Computed values

Q: What does vdW-DF3-opt2 give for Rb2GeBr2I2 (space group I4/mmm) (biaxial ε∥ = +1%, (001) plane)?
A: The calculated band gap is 1.39 eV.